Computed values

At the GGA-PBE level, Sn2Au2CoIn (Immm, no. 71) shows a net magnetization of 0.20 μB per atom.
In the lab, FePd3 (Pm-3m) shows a saturation moment per atom of 1.09 μB (Cu3Au type, 0 K, ordered state). At the GGA-PBEsol level, L12 FePd3 (Pm-3m) shows a net magnetization of 1.08 μB per atom.
According to vdW-DF, α-CrSr2O4 (remark: not the ground state) has a net magnetization of 0.00 μB per atom.
At the r²SCAN level, KCrCl3 (Pm-3m) shows a net magnetization of 0.80 μB per atom.
At the LAK level, Pd9PtFeMn (P3m1, no. 156) shows a net magnetization of 0.90 μB per atom.
At the rev-vdW-DF2 level, Fe4ScCa (F-43m, no. 216) shows a net magnetization of 0.89 μB per atom.
According to vdW-DF-cx, Mn3InAuO8 (Cm, no. 8) has a net magnetization of 0.68 μB per atom.
According to r²SCAN, D03 Fe3Ga (Fm-3m) has a net magnetization of 1.81 μB per atom.
According to GGA-PBE, Ga2CoFe (P4/mmm, no. 123) (under uniaxial strain of -3.6% in the [110] direction) has a net magnetization of 0.11 μB per atom.
According to GGA-PBE, Pd3Co2Sb2 (Ibam, no. 72) has a net magnetization of 0.00 μB per atom.
According to GGA-PBE, Bi6Mn4Ba3Sb2 (Pbam, no. 55) has a net magnetization of 0.93 μB per atom.
According to SCAN, OsCo (Pm-3m) (on the lattice of FeCo) has a net magnetization of 0.90 μB per atom.
According to GGA-PBE, NbV2TiO8 (Cmmm, no. 65) has a net magnetization of 0.25 μB per atom.
According to PBE+U, Sb2V2O7 (Imma) has a net magnetization of 0.00 μB per atom.
According to r²SCAN, FeMnSiO4 (P2_12_12_1, no. 19) has a net magnetization of 0.00 μB per atom.
According to LDA (VWN), CeCu2Ge2 (I4/mmm) has a net magnetization of 0.10 μB per atom.
At the LDA level, Pb2TiVSe6 (Pmm2) shows a net magnetization of 0.10 μB per atom.
According to PBE+D3(BJ), MoVSSe3 (P3m1) (+2% biaxial strain in the (0001) plane) has a net magnetization of 0.13 μB per atom.
At the TPSS level, La2RuAlO6 (P4/mmm) (at 12 GPa) shows a net magnetization of 0.07 μB per atom.
According to rSCAN, holmium oxysulfide (P-3m1, no. 164) has a net magnetization of 1.60 μB per atom.
At the GGA-PBE level, TiNiAl2 (I4/mmm) (remark: doubtful) shows a net magnetization of 0.27 μB per atom.
According to r²SCAN, Pt7Co6Fe (P4/mmm, no. 123) (P = 10 GPa) has a net magnetization of 1.30 μB per atom.
At the AM05 level, ordered Mn2In0.5Al0.5B2 (Cmmm, no. 65) (alternating spin-up and spin-down (100) planes) shows a net magnetization of 0.00 μB per atom.
At the PBE+U level, LiRu4Co3O12 (Im-3) shows a net magnetization of 0.01 μB per atom.
At the r²SCAN level, AgCr11O17 (R3m) shows a net magnetization of 1.14 μB per atom.
At the GGA-PBEsol level, Ni6FeMn (Cmmm, no. 65) (+3% biaxial strain in (001), no Poisson relaxation) shows a net magnetization of 1.25 μB per atom.
According to LDA, nickel orthotellurate (R3, no. 146) has a net magnetization of 0.20 μB per atom.
At the optB86b-vdW level, VWSe2Te2 (P3m1) shows a net magnetization of 0.14 μB per atom.
According to GGA-PBEsol, a sheet of LaNdTe6 has a net magnetization of 0.38 μB per atom.
At the r²SCAN level, MnS2 (Pa-3) shows a net magnetization of 0.33 μB per atom.
At the GGA-PBEsol level, CuNiCo (P3m1, no. 156) (-3% axial strain along [1-100] at fixed cross-section) shows a net magnetization of 0.72 μB per atom.
According to GGA-PBEsol, Fe3Mn3Ge2 (P-6m2, no. 187) has a net magnetization of 1.28 μB per atom.